Calculated properties

Within DFT-r2SCAN, the (20-23) surface of Hf3V4N8 (P63/mmc) is found to have a surface energy of 2.04 J/m2. Within DFT-r2SCAN, NaRh3Ga2 (P6/mmm) is found to have a calculated band gap of 0.00 eV.